[MACE-MPA-0 (machine-learned potential)] La2GaAlO6 [R-3]: volume per atom = 12 Å3/atom